Simulation summary

formula  space group  method  net moment without the 4f moments of Nd [μB per formula unit]  magnetisation without the 4f moments of Nd [T]
CeNdS3  Pnma  r²SCAN  1  0.097